First-principles data

formula  space group  case  method  remark  result
Co3AgCu2  #156  (11-20) slab, slab thickness = 7.7 Å  r2SCAN  -  average nearest-neighbour interatomic distance 2.414 Å; min. internuclear distance 2.296 Å
YRh2Zn4  #136  (0 0 1) slab, slab thickness = 10.3 Å  HSE06  doubtful: it includes the strain energy of another functional's geometry  surface formation energy 1.30 J/m^2
Zr2PdGa  #123  (1 1 0) slab, slab thickness = 8.5 Å  r2SCAN  -  calculated Eg 0.00 eV
LuRe2  #194  (10-10) slab, slab thickness = 9.2 Å  PBEsol  -  electronic density of states near the Fermi level (within about 0.2 eV) 0.650 states/eV per atom
Ca3NiAl3Si2  P-62m  (10-10) surface, 5.9 Å film  r2SCAN  -  surface formation energy 1.24 J/m^2
Cs3CoH6  #225  -  PBEsol  -  enthalpy of formation -0.27 eV per atom
Ca2CuF8  #12  (1 0 0) slab, slab thickness = 13.3 Å  r2SCAN  -  average nearest-neighbour interatomic distance 1.970 Å; slab thickness d between the centres of the outermost atoms 11.31 Å; min. internuclear distance 1.744 Å
CrPt6Cu  #225  neutral point defect Cr_Cu, 32-atom host supercell  r2SCAN  -  electronic density of states near the Fermi level (within about 0.4 eV) 1.073 states/eV per atom; degree of spin polarisation around EF 26.46 %; maximum site-projected spin moment 3.215 μB
CsKCa2Bi2  #99  -  r2SCAN  -  volume per atom 43.5 Å³/atom
TiVGe  P4/nmm  (001) surface, 14.0 Å film  MACE-MPA-0 (machine-learned potential)  -  surface formation energy 1.73 J/m^2
laurionite-type SrHOI  -  -  r²SCAN+D3(BJ)  -  enthalpy of formation -2.17 eV per atom
Cu5Al  P-62m  (10-10) surface, 3.8 Å film  vdW-DF3-opt2  -  vacuum work function 4.56 eV
SrMgZn2Si2  #164  (11-20) slab, slab thickness = 6.3 Å  WC  -  electronic density of states near the Fermi level (within about 0.2 eV) 0.537 states/eV per atom
Rb2Pt3S4  #69  (1 1 0) slab, slab thickness = 8.3 Å  r2SCAN  -  calculated Eg 0.00 eV
LaCu2Sb2  #67  point defect Bi_Sb (4-fold site), sublattice concentration 1/12  r²SCAN-L  -  electronic density of states near the Fermi level (within about 0.4 eV) 0.294 states/eV per atom
Pd9ZnBi2  #123  neutral point defect Zn_Pd (site 4 of 4), 24-atom host supercell  HSE12  -  electronic density of states near the Fermi level (within about 0.4 eV) 0.239 states/eV per atom
CoPt3Se8  #166  isolated sheet, 1L  PBEsol  -  electronic density of states near the Fermi level (within about 0.2 eV) 0.791 states/eV per atom
BaScTe3  #12  -  HISS+SOC  -  conduction-band effective mass 0.52 m0
Mg3Y2Sc  #123  (1 1 0) slab, slab thickness = 10.4 Å  PBEsol  -  surface formation energy 1.07 J/m^2
ordered Ta7Mo0.5W0.5  #65  -  EAM (force field)  -  modulus of rigidity (Hill average) 73.13 GPa; Hill-averaged Young's modulus 195.7 GPa; frequency of the highest optical mode at Γ in the computed cell 188.9 1/cm; formation energy referenced to the Cmmm phases of Ta7Mo and Ta7W -0.034 meV atom⁻¹; ν_VRH 0.338; longitudinal sound velocity vl (polycrystalline) 4.253 km s⁻¹
InGa2As3  #115  point defect Al_Ga (site 2 of 3), sublattice concentration 1/8  r2SCAN  -  cell parameter a 4.103 Å; lattice constant c 17.53 Å; ⟨dNN⟩ (dopant site, 4-fold coordination) 2.475 Å; volumetric strain based on volume per atom 0.045 %
HfZr3S8  R-3m  -  LDA  -  enthalpy of formation -1.80 eV per atom
TiRhAs  -  (110) film, about 8 Å thick (on the ordered crystal's own axes)  HSE06  -  calculated Eg 0.61 eV
SnGeO4  C2/m  -  SevenNet-0+D3(BJ) (machine-learned potential)  -  volume per atom 13.4 Å³/atom